* ordered Sc2In0.5Ga0.5N in P-6m2, neutral vacancy on the In sublattice, 32-atom cell, from the pure elements: HSE06 (remark: doubtful: it includes the strain energy of another functional's geometry) ΔE_f 2.30 eV
* ordered Mg0.5Zn0.5S0.625Se0.375 in P3m1, neutral vacancy on the Zn sublattice (site 1 of 4), 48-atom cell, from the pure elements: AM05 (remark: doubtful: it includes the strain energy of another functional's geometry) ΔE_f 4.14 eV
* Al1 Si1 Y1 in P31m, neutral interstitial B atom, 27-atom cell, from the pure elements: r²SCAN ΔE_f 0.53 eV
* ordered Mg0.5Zn0.5Se in Cm, neutral vacancy on the Se sublattice (site 5 of 8), 32-atom cell, from the pure elements: BEEF-vdW (remark: doubtful: it includes the strain energy of another functional's geometry) ΔE_f 3.17 eV
* Sb1 Se4 Ti1, neutral vacancy on the Sb sublattice in a sheet, 36-atom cell, from the pure elements: HSE06 (remark: doubtful: it includes the strain energy of another functional's geometry) ΔE_f 1.57 eV
* Al5 In1 P6 in C222, neutral vacancy on the Al sublattice (site 3 of 3), 24-atom cell, from the pure elements: r²SCAN ΔE_f 5.41 eV
* Se5 Si1 Y5 in P-1, neutral vacancy on the Y sublattice (site 2 of 3), 33-atom cell, from the pure elements: MACE-MPA-0 (machine-learned potential) ΔE_f 3.34 eV
* Mo3 Re2 S7 Te3 in Cm, neutral antisite S on the Re sublattice (site 1 of 2), 30-atom cell, from the pure elements: rVV10 ΔE_f 1.93 eV
* Zr3NbAl12 in P4mm, neutral Zr vacancy (site 1 of 3), 64-atom cell, from the pure elements: PET-OMat-S (machine-learned potential) ΔE_f 2.48 eV
* Ge1 Y2 in P31m, neutral vacancy on the Ge sublattice (site 1 of 2), 27-atom cell, Y-rich: PET-OMat-S (machine-learned potential) ΔE_f 0.98 eV
* NbTi3O8 in Cm, neutral O vacancy (site 6 of 8), 36-atom cell, from the pure elements: r2SCAN+D3(BJ)-ATM ΔE_f 5.81 eV
* LaZrGe in P4/nmm, neutral La vacancy, 24-atom cell, from the pure elements: PET-MAD-S 1.6 (machine-learned potential) ΔE_f 2.81 eV
* ordered Sn0.75Ge0.25O2 in Pmmm, neutral vacancy on the O sublattice (site 1 of 4), 24-atom cell, from the pure elements: PBEsol ΔE_f 4.12 eV
* AgAuAl2O4 in P-6m2, neutral Ag-on-Al antisite, 32-atom cell, from the pure elements: optB88-vdW (remark: doubtful: it includes the strain energy of another functional's geometry) ΔE_f 9.50 eV
* B2 Ru1 W2 in P4/mbm, neutral antisite Ru on the W sublattice, 30-atom cell, from the pure elements: OFR2 (remark: doubtful: it includes the strain energy of another functional's geometry) ΔE_f 0.13 eV
* Al2 In6 N5 P3 in Cm, neutral vacancy on the In sublattice (site 6 of 6), 32-atom cell, from the pure elements: r2SCAN+SOC (remark: doubtful: it includes the strain energy of another functional's geometry) ΔE_f 5.89 eV
* Ir5 Ti6 in Cmmm, neutral Ir self-interstitial, 33-atom cell, Ir-rich: MACE-MPA-0 (machine-learned potential) (remark: doubtful) ΔE_f -1.57 eV
* Zr2WMoC4 in P2/m, neutral Zr vacancy (site 1 of 2), 32-atom cell, from the pure elements: HSE06 (remark: doubtful: it includes the strain energy of another functional's geometry) ΔE_f 5.74 eV
* Ag3 Al4 Zn4 in P-1, neutral antisite Zn on the Al sublattice (next to 4 Ag, 3 Al and 5 Zn), 33-atom cell, from the pure elements: r2SCAN+rVV10 ΔE_f -0.02 eV
* CaYPt2 in P4/mmm, neutral Ca vacancy, 32-atom cell, from the pure elements: BEEF-vdW (remark: doubtful: it includes the strain energy of another functional's geometry) ΔE_f 2.22 eV
* Ba3 Pt7 Sn2 in C2/m, neutral vacancy on the Ba sublattice (20-fold site), 36-atom cell, from the pure elements: PET-OMAD-S (machine-learned potential) ΔE_f 1.69 eV
* Pb1 Se5 Sn4 in C2/m, neutral antisite Pb on the Se sublattice (next to 2 Pb and 4 Sn), 30-atom cell, from the pure elements: r2SCAN+SOC (remark: doubtful: it includes the strain energy of another functional's geometry) ΔE_f 2.04 eV
* Mo3 N5 Nb2 in P-6m2, neutral vacancy on the Mo sublattice (site 2 of 2), 40-atom cell, from the pure elements: SG4 (remark: doubtful: it includes the strain energy of another functional's geometry) ΔE_f 1.39 eV
* Ti2PtAl3 in Cmmm, neutral Pt vacancy, 36-atom cell, from the pure elements: r²SCAN ΔE_f 3.93 eV
* Ga7AlAs2Sb6 in Pm, neutral Sb vacancy (site 5 of 6), 32-atom cell, from the pure elements: PBEsol ΔE_f 2.50 eV
* Cd4 Mg3 S4 Se3 in P1, neutral vacancy on the Se sublattice (next to 3 Cd and 1 Mg), 28-atom cell, from the pure elements: r²SCAN ΔE_f 3.20 eV
* ordered Pb2SnSe1.5Te1.5 in P1, neutral antisite Te on the Se sublattice (site 2 of 3), 24-atom cell, from the pure elements: r²SCAN (remark: doubtful: it includes the strain energy of another functional's geometry) ΔE_f 0.47 eV
* Ni4AuGa3 in P4/mmm, neutral Au vacancy, 32-atom cell, from the pure elements: MS-PBEl (remark: doubtful: it includes the strain energy of another functional's geometry) ΔE_f 1.43 eV
* Sc3 Si5 in P31m, neutral antisite Si on the Sc sublattice, 24-atom cell, Sc-rich: r2SCAN+D3(BJ) ΔE_f 4.95 eV
* AgCu7 in Cmmm, neutral Ag-on-Cu antisite (site 2 of 3), 32-atom cell, Cu-rich: HSE06 (remark: doubtful: it includes the strain energy of another functional's geometry) ΔE_f 0.11 eV
* Cu3 Ni5 in R-3m, neutral vacancy on the Ni sublattice (site 2 of 3), 32-atom cell, Ni-rich: r²SCAN ΔE_f 1.27 eV
* Sn1 Te8 Zr3 in P63mc, neutral Zr self-interstitial, 24-atom cell, from the pure elements: HSE06 (remark: doubtful: it includes the strain energy of another functional's geometry) ΔE_f -3.15 eV